Computed values

r²SCAN predicts that GdFe₂AsN (Cmcm) has a principal EFG component Vzz at the As site of 0.98 ×10²¹ V/m², a quadrupole asymmetry parameter for arsenic of 0.97, an abs(CQ) for As of 7.34 MHz, a highest As NQR frequency of 4.21 MHz, a principal EFG component Vzz at the N site of 0.76 ×10²¹ V/m² and a quadrupole asymmetry parameter for nitrogen of 0.39.
r²SCAN predicts that ZnGaAl (Amm2) has a principal EFG component Vzz at the Zn site of -1.67 ×10²¹ V/m², a quadrupole asymmetry parameter for zinc of 0.30, an abs(CQ) for Zn of 4.93 MHz, a highest Zn NQR frequency of 1.45 MHz, a principal EFG component Vzz at the Ga site of -3.65 ×10²¹ V/m² and a quadrupole asymmetry parameter for gallium of 0.31.
r²SCAN gives BaSrYBiO6 (F-43m) a principal EFG component Vzz at the Ba site of 0.00 ×10²¹ V/m², a principal EFG component Vzz at the Sr site of 0.00 ×10²¹ V/m², a principal EFG component Vzz at the Y site of 0.00 ×10²¹ V/m², a principal EFG component Vzz at the Bi site of 0.00 ×10²¹ V/m², a principal EFG component Vzz at the O site of 6.81 ×10²¹ V/m² and a quadrupole asymmetry parameter for oxygen of 0.20.
r²SCAN predicts that Nb₄SnC₂As (P6̄m2) has a principal EFG component Vzz at the Sn site of -26.4 ×10²¹ V/m², a quadrupole asymmetry parameter for tin of 0.00, a principal EFG component Vzz at the C site of 0.20 ×10²¹ V/m², a quadrupole asymmetry parameter for carbon of 0.00, a principal EFG component Vzz at the As site of -4.17 ×10²¹ V/m² and a quadrupole asymmetry parameter for arsenic of 0.00.